First-principles data

Formula  System  Functional  Remark  ¹⁷O QCC (C_Q) [MHz]
a-InGaZnO₄ obtained at a quenching rate of 3 K ps⁻¹  O atom (bonded to 2 In and 2 Ga; 2.75 Å from the defect) at an O vacancy holding one H (charge +1; as H on metal; the missing O was bonded to 3 In and 1 Zn; nearest metals Zn at 2.0 Å, In at 2.0 Å, In at 2.7 Å, In at 3.1 Å and Ga at 3.3 Å)  LAK on r2SCAN geometries  such values missed their lab check; a learned potential made the glass  -1.40